ZrTiAs2 (P-6m2, no. 187)
functional: DFT-LDA
calculated E_g: 0.00 eV

Cu2ScAlSe4 (I-42m)
functional: evGW@r2SCAN
calculated E_g: 2.66 eV